Within r2SCAN+rVV10, a loss peak (mostly the O-H stretch of hydrogen-bonded OH bonded to Si) in the infrared difference spectrum (after less before, reacting groups only, field normal to the surface, 20 cm-1 line width) of the step O-HfCl3* + iPrOH → O-HfCl2(OiPr)* + HCl (earlier: HfCl4 binds at O-H and loses Cl as HCl) on OH-terminated α-cristobalite SiO2(101) with 4.9 single Si-OH groups per nm² (1.6 nm² cell) (remark: such values missed their lab check in r2SCAN+rVV10; the product may have lower forms) is found to have a harmonic vibrational frequency of 3634 cm⁻¹.
An O atom (bonded to 2 In and 2 Zn; 3.60 Å from the defect) at interstitial H (charge +1; as a hydroxyl; nearest metals Zn at 2.3 Å, Zn at 2.5 Å, In at 2.7 Å, In at 2.7 Å and In at 2.7 Å) in amorphous In-Zn oxide (In:Zn = 1:2) was studied in r2SCAN (remark: such values missed their lab check; a learned potential made the glass), where its nuclear quadrupole coupling constant C_Q of ¹⁷O equals -3.62 MHz and its quadrupolar asymmetry equals 0.89.
A C atom (bonded to 2 H, N and C; C-N 1.47 Å, C-C 1.52 Å; one of 2 alike) of intact adsorbed SiH2(NEt2)2 on bare NiSi(010), in the setting Pnma, whose b is the shortest axis (coverage 0.44 per nm²) was studied in r2SCAN ΔSCF on r2SCAN+rVV10 geometries (remark: not checked against measurements; the thin slab distorts; the surface is metastable, as it has a lower form; a charge-transfer final state, so the main line may lie higher), where its core-level C 1s binding-energy shift (relative to C bonded to 2 H, N and C in gaseous SiH2(NEt2)2, after adding the adsorbate-free surface's work function) equals -0.27 eV and its final-state (screening) part of the C 1s shift (relative to C bonded to 2 H, N and C in gaseous SiH2(NEt2)2, after adding the adsorbate-free surface's work function) equals -1.49 eV.
An In atom (bonded to 6 O; 3.28 Å from the defect) at interstitial H (charge +1; as a hydroxyl; nearest metals Zn at 2.4 Å, In at 2.6 Å, In at 2.7 Å, Zn at 2.9 Å and Zn at 3.0 Å) in amorphous phase of In-Ga-Zn-O with 1:1:2 cation stoichiometry was studied in HSE06 on r2SCAN geometries (remark: such values missed their lab check, which had only other elements; a learned potential made the glass), where its ¹¹⁵In NMR quadrupolar coupling parameter C_Q equals -175 MHz.
Within ωB97X-D3(BJ), the gas-phase reaction Sb(N(CH3)2)3 + H → Sb(CH3NCH2)(N(CH3)2)2 + H2 is found to have an entropy change of the reaction at 298 K and 1 bar of 30.9 J/(mol K) and a zero-point energy correction to the reaction enthalpy of -10.3 kJ mol⁻¹.
Co on Al's site in α-Al2O3 in R-3c (charge +1, spin 1/2, about C3 symmetry, nucleus: Al with 6 O at 1.83 to 2.01 Å, 2.64 Å from the atom with the most spin) was studied in r2SCAN on HSE06 geometries, where its e²qQ/h of ²⁷Al equals 4.39 MHz and its ∫(ρ↑ − ρ↓) dV over the atom's Voronoi cell equals 0.002 electrons.
An O atom (bonded to 2 In and 1 Ga; 3.05 Å from the defect) at interstitial H (charge -1; as a hydroxyl; nearest metals Zn at 2.7 Å, In at 2.7 Å, In at 3.1 Å, Zn at 3.2 Å and Ga at 3.3 Å) in amorphous phase of In-Ga-Zn-O with 1:4:1 cation stoichiometry was studied in HSE06 on r2SCAN geometries (remark: such values missed their lab check; a learned potential made the glass; metals trap two of the electrons, and in HSE06 such forms are almost never as stable as charge +1), where its nuclear quadrupole coupling constant C_Q of ¹⁷O equals 4.72 MHz.
A Zn atom (bonded to 4 O; 2.70 Å from the defect) at an O vacancy holding one H (charge +1; as H on metal; the missing O was bonded to 2 In and 2 Zn; nearest metals Zn at 1.9 Å, In at 2.2 Å, In at 2.3 Å, Zn at 2.7 Å and In at 3.8 Å) in amorphous In-Zn oxide (In:Zn = 5:1) was studied in HSE06 on r2SCAN geometries (remark: such values missed their lab check; a learned potential made the glass), where its ⁶⁷Zn quadrupolar coupling constant C_Q equals 36.2 MHz.
one Zr atom on free-standing monolayer 1T-ZrS2 with one S vacancy in the upper face was studied in rev-vdW-DF2 on r2SCAN+rVV10 geometries (remark: not checked against measurements; a trap on the path costs more to leave), where its energy barrier for penetration through the sheet from above, measured from the landing site equals 1.08 eV and its through-sheet diffusion barrier from below, starting at the landing site equals 1.77 eV.
Within r2SCAN, the V_Al–B_Al complex in wurtzite AlN in No. 186 (charge 0, C1 symmetry) (remark: the ground state's spin is unsure) is found to have a length of the shortest B–N bond at the defect center of 1.589 angstrom and a total spin magnetic moment of 3 μ_B.
Within RPBE//rev-vdW-DF2, the reaction MoHCp(CO)3* → MoCp(CO)3* + H* on Mo(110) precovered with 1.7 (Cp) per nm² (1.75 nm² cell) (remark: an adsorbed state may be short-lived; it may split as it lands) is found to have an energy barrier for the surface reaction from the adsorbed initial state of 0.00 eV.
Within HSE06 ΔSCF on r2SCAN geometries, a Zn atom (neighbours O at 1.90, 1.93, 1.95 and 1.98 Å; nearest metal Zn at 2.87 Å) in amorphous In-Ga-Zn oxide (In:Ga:Zn = 2:1:3) (defect-free, quenched sample 7) (remark: not checked against measurements; a learned potential made the glass) is found to have a Zn 2p BE shift vs. mean Zn BE of the defect-free film of -0.01 eV.
BeO in P63mc (wurtzite structure, in tension along [2-1-10], other stresses relaxed) was studied in r2SCAN, where its transverse strain along [0001] at 15% tensile strain equals -2.3 %, its transverse strain along [0001] at 17.5% tensile strain equals -2.7 % and its transverse strain along [0001] at 20% tensile strain equals -3.2 %.
rocksalt-structured GaN with 8.33% of its cation sites taken by Be and 8.33% by Si (stress-free, one quasi-random Ga40Be4Si4N48 cell) was studied in HSE06 on r2SCAN+rVV10 geometries (remark: the same calculation in r2SCAN+rVV10 missed its lab check), where its energy relative to the wurtzite phase equals 920.8 meV per formula unit.
The band of the rock of CH3 bonded to N (the 2nd highest in wavenumber of 3 such; one mode per cell) at the reacting site after the step N-H* + Mo(NtBu)2(NMe2)2 → N-Mo(NtBu)2(NMe2)* + HNMe2 on β-Si3N4(0001) with NH2 and NH coverages of 6.0 and 6.0 nm⁻² (1.5 nm² cell) was studied in r2SCAN+rVV10 (remark: not checked against measurements; the product may have lower forms), where its infrared band strength per cell for out-of-plane polarisation equals 1.6 km/mol.
The reaction 1/2 H2(g) → H(surface) on initially unpassivated GaN(10-10) with hydrogen adsorbed to an areal density of 18.3 atoms/nm² (0.99 nm² cell) was studied in (RPA+rSE)@PBEsol//r2SCAN+rVV10 (remark: not checked against measurements; a rebuilt layer, which a real surface needn't reach), where its mean energy change of the reaction on going from zero to this coverage equals -0.46 eV.
Pb on Zr's site in monoclinic ZrO2 in P21/c (net spin 1 μB at charge +1 and 0 μB at charge 0) was studied in HISS (remark: the host also self-traps holes; from an extrapolated curve; such barriers missed their lab check, and real ones can be far lower), where its classical hole capture barrier at charge 0 from the configuration coordinate diagram equals 0.06 eV and its Eb (Marcus), hole capture, q = 0 equals 0.06 eV.
The band of the Si-H stretch of SiH bonded to three Si (2 modes per cell) at the reacting site before the step Br* + H* → HBr(g) (at two bonded surface atoms (Ge-Br and Ge-H)) on otherwise hydrogen-covered silicon (110) face (1.3 nm² cell) was studied in r2SCAN+rVV10, where its average length of the stretching bonds equals 1.489 angstrom and its Cartesian interatomic force constant along the bond equals 16.3 eV/Å².
One impact of a neutral 50 eV Ar atom on Cu(111) without adsorbates (incident at 75° from the normal, on a line that passes 1.68 Å from Cu at the top and 0.98 Å from Cu at the top, slab at 0 K, depths below the host's highest atom, negative above it) was studied in r2SCAN molecular dynamics (remark: one trajectory, not a mean), where its nearest-neighbor distance of the projectile at t = 145.8 fs equals 4.28 angstrom.
Within ωB97X-D3(BJ), the oxidative addition (OA) saddle point of the gas-phase reaction IrH(CO)3 + HI → IrH2I(CO)3 (singlet path) is found to have a magnitude of the imaginary vibrational frequency of 55 cm⁻¹ and a Hirshfeld fragment charge (first reactant) of 0.07 e.
The P_Si–P_Si complex in Si2N2O in No. 36 (charge +1, spin 1/2, about C1 symmetry, nucleus: N with 1 P at 1.66 Å and 2 Si at 1.74 to 1.75 Å, 1.66 Å from the atom with the most spin) was studied in HSE06 (remark: this charge is never the stable one), where its PAW-sphere p spin population of the atom equals 0.070 electrons.
Within HSE06, F on O's site in amorphous Ga-Zn oxide (Ga:Zn = 1:1) (mean over sites, Fermi level at the conduction band minimum, against ½F2 and ½O2) (remark: a learned potential made the glass; not checked against measurements; some of its traps are shallow in r2SCAN, and may ionise in a larger cell) is found to have a formation energy in charge state -1 of 0.37 eV.
Within PBEsol on HSE06 geometries, the V_O–C_O complex in ferroelectric orthorhombic HfO2 (charge +3, spin 1/2, on the O site with 3 Hf at a mean 2.10 Å and the O site with 4 Hf at a mean 2.18 Å, about C1 symmetry, nucleus: Hf with 5 O at 2.05 to 2.13 Å and 1 C at 2.20 Å, 2.2 Å from the atom with the most spin) (remark: the electron may be partly the host's own; the isotropic part lacks core polarization) is found to have an isotropic hyperfine coupling constant of ¹⁷⁷Hf of 50.4 MHz and a ¹⁷⁷Hf dipolar HFC A_dip (A∥ = A_iso + 2A_dip) of 6.99 MHz.
Within r2SCAN, N on O's site next to Si on Ga's site in β-Ga2O3 in C2/m (charge 0, at a 4-fold site of O and a 4-fold site of Ga, Cs symmetry, local vibrational mode: the 2nd highest of 4) (remark: may lie within the host's longitudinal optical band) is found to have a mode kinetic energy fraction on the defect Si of 0.37, a kinetic energy distribution (KED) fraction for the more strongly contributing of 2 O atoms located 1.67 Å from the defect Si of 0.25 and a fraction of the mode's kinetic energy on an O atom 1.67 Å from the defect's Si (smaller fraction of 2 such atoms) of 0.25.
Within PBEsol, ZrO2 (polar orthorhombic Pca2₁) doped with Ca on 6.25% of the cation sublattice and charge-balanced by vacancies on 3.12% of O sites ((111) film at 0% biaxial strain, one quasi-random Zr30Ca2O62 cell) (remark: not checked against measurements; the polar phase is strongly distorted) is found to have an a of 5.202 angstrom, a b-axis lattice constant of 5.085 angstrom and a c of 5.135 angstrom.
An O atom (bonded to 1 In, 1 Ga and 2 Zn at 1.90 to 2.25 Å) in amorphous phase of In-Ga-Zn-O with 1:1:4 cation stoichiometry (defect-free, quenched sample 6) was studied in r2SCAN (remark: such values missed their lab check; a learned potential made the glass), where its nuclear quadrupole coupling constant C_Q of ¹⁷O equals 3.01 MHz and its quadrupolar asymmetry equals 0.73.
Within r2SCAN, an O atom (neighbours Ga at 1.94 Å (which has 4 O), Zn at 2.00 Å (4 O), Zn at 2.05 Å (3 O), Zn at 2.10 Å (3 O); 2.64 Å from the defect) at interstitial H (charge -1; as H on metal; nearest metals Zn at 1.6 Å, Zn at 1.7 Å, Zn at 2.9 Å, Zn at 3.1 Å and Zn at 3.2 Å) in amorphous phase of In-Ga-Zn-O with 1:3:6 cation stoichiometry (remark: such values missed their lab check; a learned potential made the glass; usually not the lowest form at this charge; includes a lasting rearrangement of the glass; the sign means little, as η is near 1) is found to have a nuclear quadrupole coupling constant C_Q of ¹⁷O of -2.37 MHz and a quadrupolar asymmetry of 0.91.
Al_i in romarchite (SnO) was studied in DD-RSH-CAM (remark: this charge state isn't settled), where its shortest Al–O bond length, q = +2 equals 1.83 angstrom.
Within r2SCAN-D4//ωB97X-D3(BJ), the formation of Pt(C2H5)(CH3)2I(CO)2 from Pt(CH3)2(CO)2 and CH3CH2I by gas-phase oxidative addition (remark: the same calculation in ωB97M-V missed its lab check on transition metals' reaction enthalpies) is found to have a heat of reaction ΔH at 298 K of -7.8 kJ mol⁻¹.
Within HSE06, Mn_i in zinc-blende Si0.5Ge0.5 (an ordered alloy, in the lowest form on its migration path) (remark: not checked against measurements) is found to have a relaxation volume ΔV_rel of the 0 charge state of 5.9 Å³.
the transition state for the gas-phase ligand-exchange reaction SiHCl(CH3)2 + Al(CH3)3 → SiH(CH3)3 + Al(CH3)2Cl (singlet path) was studied in ωB97X-D3(BJ), where its magnitude of the imaginary vibrational frequency equals 285 cm⁻¹, its r(Si–Al) for the extra bond linking the two reactants equals 2.86 angstrom, its Mayer bond order of the extra silicon–aluminum bond connecting the two reactant fragments equals 0.13 and its Hirshfeld fragment charge (first reactant) equals 0.07 e.
Within HSE06 on r2SCAN+rVV10 geometries, polar orthorhombic (Pca21) HfO2 with Se on 3.12% of the anion sites (stress-free, Hf32O62Se2 cell, uniform polarization reversal through the tetragonal structure) (remark: the tetragonal structure is distorted) is found to have a calculated band-gap energy (at the transition state) of 3.2 eV.